DFT results

crystal  symmetry  case  method  remark  result
tetragonal Nb$_5$Te$_4$  I4/m, no. 87  (110) face, 14.5 Å thick film  r2SCAN+SOC  doubtful: it includes the strain energy of another functional's geometry  γ$_{surf}$ 0.36 J m-2
tetragonal CoCu$_3$Al$_4$  P4/mmm, no. 123  (110) face, 8.2 Å thick film  r2SCAN+rVV10  -  electron work function 4.75 eV
RbGeVCl6  P312  (11-20) surface, 13.0 Å film  HSE06  doubtful: it includes the strain energy of another functional's geometry  γ$_{surf}$ 0.06 J m-2
tetragonal ScTiCo$_2$  P4/mmm, no. 123  -  LDA  doubtful: it includes the strain energy of another functional's geometry  ΔE$_f$ -0.41 eV per atom
Cs2UBr6  Fm-3m  (111) surface, 12.7 Å film  MGGAC  -  largest atomic spin magnetic moment 2.057 μ_B
RhAuCuZn  F-43m  -  PBEsol  -  bulk modulus 188 GPa
1T-PtSe2  P-3m1  Ta substituting for Pt, 1 in 18  r2SCAN+rVV10  -  energy of substitution -0.36 eV
orthorhombic ordered CdS$_{0.5}$Te$_{0.5}$  Pmc2$_1$, no. 26  (010) face, 22.5 Å thick film  r2SCAN+D3(BJ)  -  γ$_{surf}$ 0.39 J m-2
wolfram  -  lanthanum on a lattice site (La$_\text{W}$), x_La = 6.25%  PBEsol  -  D(E) averaged from about 0.4 eV below to about 0.4 eV above E$_F$ 0.541 states/eV per atom
tetragonal ordered ScP$_{0.5}$As$_{0.5}$  P4/mmm, no. 123  neutral hydrogen interstitial (H$_\text{i}$), supercell of 32 atoms  r²SCAN  -  displacement d$_{max}$ of the most displaced host atom 0.109 angstrom
MoCoGa  F-43m  Ir substituting for Co, 1 in 8  HSE06  -  energy of substitution -0.89 eV
orthorhombic BaCaZnS$_3$  Cmcm, no. 63  neutral calcium-site vacancy (V$_\text{Ca}$), supercell of 36 atoms  HSE06  -  calculated largest E$_g$ near the Fermi energy 2.739 eV; calculated HOMO-LUMO energy gap ΔE$_{HL}$ 0.000 eV; largest atomic spin magnetic moment 0.283 μ_B
rhombohedral Ba$_3$Au  R$\bar{3}$m, no. 166  (11$\bar{2}$0) face, 9.2 Å thick film  r²SCAN  -  electron work function 2.35 eV
triclinic MgCu$_2$P$_2$O$_8$  P1, no. 1  neutral copper-site vacancy (V$_\text{Cu}$) (site 2 of 2), 26-atom supercell, referenced to the pure elements  AM05  doubtful: it includes the strain energy of another functional's geometry  energy of formation 2.33 eV
tetragonal Ga$_2$Al  P4/mmm, no. 123  -  PBEsol+SOC  -  D(E) averaged from about 0.2 eV below to about 0.2 eV above E$_F$ 0.421 states/eV per atom; mean Fermi speed 10.93 10⁵ m/s
orthorhombic ordered Si$_{0.5}$Ge$_{0.5}$  Fmmm, no. 69  (010) face, H-terminated 14.3 Å slab  HSE06  -  centre-to-centre vertical distance between the film's highest and lowest atoms other than hydrogen 12.89 angstrom; minimum interatomic distance excluding H atoms 2.357 angstrom